Simulation summary

Task: estimate the result of a mean-field microkinetic model on RPBE//rev-vdW-DF2 (worse than guessing on published processes) for the thermal ALD cycle WO2Cl2 / purge / CH3CH(CH3)OH / purge for W on W(110) (doses: 10 Pa for 2 s then 100 Pa for 10 s, with 5 s purges) (remark: this model missed its lab check; saturation is unsure, as dense layers rebuild the surface; no growth of W; that may be false, as this functional puts deposition too far uphill).
Answer: net growth per cycle (GPC) of W at 100 °C 0.00 atoms/nm², net growth per cycle (GPC) of W at 200 °C 0.00 atoms/nm², net growth per cycle (GPC) of W at 300 °C 0.00 atoms/nm² and net growth per cycle (GPC) of W at 400 °C 0.00 atoms/nm²